Calculated properties

Calculations on W3MoO12 (P4) (+1.5% biaxial strain in the (001) plane, other dimensions held) with MACE-MPA-0 (machine-learned potential) (remark: without LO-TO splitting) yield a highest phonon wavenumber at q = 0 (without LO–TO splitting) of 1002 cm-1.
With optB88-vdW, we obtain for hexagonal WMoTe₄ (P-6m2) (remark: without LO-TO splitting) a highest phonon wavenumber at q = 0 (without LO–TO splitting) of 272 cm-1.
Calculations on orthorhombic Ga₂PAs (Pmn2₁) (-1% biaxial strain parallel to (001)) with PBEsol (remark: without LO-TO splitting) yield a highest phonon wavenumber at q = 0 (without LO–TO splitting) of 370 cm-1.
With PBE, we obtain for KAgGeF6 (F-43m) (remark: without LO-TO splitting) a highest phonon wavenumber at q = 0 (without LO–TO splitting) of 558 cm-1.